Computed values

At the DFT-PBE level, Al2S3 (R-3c) shows a softest optical mode frequency at q = 0 (negative if unstable) of 163.1 cm⁻¹ and a mean electronic dielectric constant ε∞ of 7.216.

At the PET-OMAD-S+D3(BJ) (machine-learned potential) level, the yttrium scandium aluminum nitride Y2Sc4AlN7 (I4mm) shows an average volume per atom of 12 Å³/atom.

At the PBE+U level, CoGe2Mg2O7 (P-421m) shows a highest spin moment of any atom of 2.700 μB.

According to TPSS, BiO4Sb (P-4m2) (at 12 GPa) has a near-Fermi-level density of states (DOS, window half-width ≈ 0.2 eV) of 0.145 states/eV per atom.

At the rigid-ion Morse (force field) level, the scandium aluminum oxide ScAl3O6 (P-3m1) (at 4 GPa) shows an average volume per atom of 9 Å³/atom.

At the MACE-MPA-0 (machine-learned potential) level, B1 SeY (+2.4% biaxial strain in the (001) plane, other dimensions held) shows a softest optical mode frequency at q = 0 (negative if unstable) of 145.0 cm⁻¹.

At the optB88-vdW level, HfO8Si2Zr (I-4m2) (+1.5% biaxial strain in the (001) plane) shows a calculated band-gap energy of 4.5 eV.

At the DFT-PBE level, Ag2BrCl4Hg3 (R3m) shows a near-Fermi-level density of states (DOS, window half-width ≈ 0.2 eV) of 0.632 states/eV per atom.

At the DFT (r2SCAN) level, the ruthenium platinum nickel silicide Ru3PtNiSi5 (P4mm) shows an average volume per atom of 12 Å³/atom.

At the PET-MAD-S 1.6 (machine-learned potential) level, BaY2Zr intermetallic (P-6m2) (+1% uniaxial strain along [1-100]) shows an average volume per atom of 34 Å³/atom.

According to SCAN, S5SeSn3 (P3m1) has a calculated band-gap energy of 1.0 eV.

At the DFT-PBEsol level, the scandium aluminum nitride Sc2AlN3 (P-3m1) (+2% uniaxial strain along [11-20]) shows an average volume per atom of 10 Å³/atom.